r2SCAN+rVV10 gives amorphous hafnium silicon lanthanum oxide (Hf0.68Si0.21La0.11O1.945) (remark: a learned potential made the glass) a high-frequency dielectric constant of 3.84 and a static relative permittivity of 17.8. r2SCAN+rVV10 gives amorphous zinc gallium zirconium oxide (Zn0.55Ga0.28Zr0.17O1.31) (remark: a learned potential made the glass) a high-frequency dielectric constant of 4.05 and a static relative permittivity of 14.8. r2SCAN+rVV10 predicts that amorphous barium hafnium tantalum oxide (Ba0.5Hf0.27Ta0.23O1.615) (remark: a learned potential made the glass) has a high-frequency dielectric constant of 3.55 and a static relative permittivity of 14.7. r2SCAN+rVV10 gives a-Ge-Te-Se-Sb (29 at.% Te, 27 at.% Se and 6 at.% Sb, balance Ge) (remark: a learned potential made the glass) a high-frequency dielectric constant of 14.0 and a static relative permittivity of 26.4. r2SCAN+rVV10 gives amorphous Ta31Ti31Bi17Te21 oxide (remark: a learned potential made the glass) a high-frequency dielectric constant of 4.78 and a static relative permittivity of 25.9. r2SCAN+rVV10 predicts that a-Se-Si-As (45 at.% Si and 6 at.% As, balance Se) (remark: a learned potential made the glass) has a high-frequency dielectric constant of 6.47 and a static relative permittivity of 8.28. r2SCAN+rVV10 gives a-(Ta2O5)0.508(ZrO2)0.413(Al2O3)0.079 (remark: a learned potential made the glass) a high-frequency dielectric constant of 4.32 and a static relative permittivity of 19.6. r2SCAN+rVV10 gives amorphous Si57Ca22Al21 oxynitride with 21% N (remark: a learned potential made the glass) a high-frequency dielectric constant of 2.82 and a static relative permittivity of 7.76. r2SCAN+rVV10 predicts that a-Si26.3Ca14.8O41.8N17.1 (remark: a learned potential made the glass) has a high-frequency dielectric constant of 2.99 and a static relative permittivity of 8.96. r2SCAN+rVV10 predicts that a-Si36.5Zr5O10N48.6 (remark: a learned potential made the glass) has a high-frequency dielectric constant of 4.25 and a static relative permittivity of 10.3. r2SCAN+rVV10 gives a-Hf28.6Al5.3Si1.9Zr1.9O41.8N20.6 (remark: a learned potential made the glass) a high-frequency dielectric constant of 5.14 and a static relative permittivity of 21.0. r2SCAN+rVV10 gives amorphous Si51Sr34Al15 oxide (remark: a learned potential made the glass) a high-frequency dielectric constant of 2.58 and a static relative permittivity of 8.90. r2SCAN+rVV10 predicts that amorphous titanium tantalum bismuth oxide (Ti0.56Ta0.25Bi0.19O2.03) (remark: a learned potential made the glass) has a high-frequency dielectric constant of 5.11 and a static relative permittivity of 29.2. r2SCAN+rVV10 predicts that amorphous tin gallium oxide (Sn0.71Ga0.29O1.855) (remark: a learned potential made the glass) has a high-frequency dielectric constant of 4.14 and a static relative permittivity of 14.1. r2SCAN+rVV10 predicts that amorphous hafnium lanthanum tantalum oxide (Hf0.58La0.23Ta0.19O1.98) (remark: a learned potential made the glass) has a high-frequency dielectric constant of 4.33 and a static relative permittivity of 21.6. r2SCAN+rVV10 gives a-Se-As (42 at.% As, balance Se) (remark: a learned potential made the glass) a high-frequency dielectric constant of 8.18 and a static relative permittivity of 11.2.